Computed values

compound & space group & theory & N(E$_{F}$) with SOC [per eV per atom] \\
\hline
Sr$_{3}$Y$_{3}$ScTe$_{8}$ & R$\bar{3}$m & r²SCAN+rVV10 & 0.35 \\